{"formula": "monoclinic ordered In0.75Ga0.25P0.5Sb0.5", "sg": "C2", "case": "+1% isotropic strain within the (100) plane", "xc": "HSE", "calculated energy gap [eV]": 0.73}
{"formula": "tetragonal Cd2RuTi3", "sg": "P4/mmm", "xc": "PET-OMat-S (machine-learned potential)", "elastic constant C44 [GPa]": 63.25, "Poisson's ratio (Voigt–Reuss–Hill average)": 0.326, "vL (polycrystal) [km s⁻¹]": 4.800, "polycrystalline transverse sound velocity [km s⁻¹]": 2.442, "Debye temperature ΘD from the average sound velocity [K]": 313.2}
{"formula": "monoclinic ordered Si0.5Sn0.5", "sg": "Cm", "xc": "r²SCAN", "density of states within about 0.2 eV of the Fermi energy [states/eV per atom]": 0.374}
{"formula": "rhombohedral PtFrF6", "sg": "R-3m", "case": "+1% isotropic strain within the (0001) plane", "xc": "GGA-PBEsol", "remark": "doubtful: two programs disagree under PBEsol", "volume [A^3/atom]": 19.6}
{"formula": "orthorhombic ordered Mg0.25Cd0.75O", "sg": "Cmmm", "xc": "r2SCAN+D3(BJ)", "remark": "doubtful: it includes the strain energy of another functional's geometry", "E_form [eV per atom]": -1.68}
{"formula": "WGeSi", "sg": "P4/mmm", "xc": "optB88-vdW", "density of states within about 0.2 eV of the Fermi energy [states/eV per atom]": 0.189}
{"formula": "Cu3Au-type InPt3", "xc": "RPA@r2SCAN", "E_form [eV per atom]": -0.45}
{"formula": "tetragonal ordered ZrAl0.5In0.5", "sg": "I4/mmm", "xc": "HSE", "density of states within about 0.2 eV of the Fermi energy [states/eV per atom]": 0.508, "mean Fermi speed [10⁵ m/s]": 5.745}